orthorhombic SiSn (space group Fmmm) (biaxial ε$_∥$ = -1.2%, (010) plane) was studied in PBEsol, where its lowest optical phonon at the zone centre (negative if imaginary) equals 62.44 cm⁻¹.

Within r²SCAN, tetragonal InLiO (space group P4/mmm) (biaxial ε$_∥$ = +1%, (001) plane) is found to have a lowest optical phonon at the zone centre (negative if imaginary) of 81.94 cm⁻¹.

hexagonal HfN (hafnium mononitride) (space group P6$_3$/mmc) was studied in r²SCAN, where its lowest optical phonon at the zone centre (negative if imaginary) equals 130.6 cm⁻¹.

Within MACE-MPA-0 (machine-learned potential), PbSnSb2 (space group R3m) is found to have a lowest optical phonon at the zone centre (negative if imaginary) of 25.52 cm⁻¹.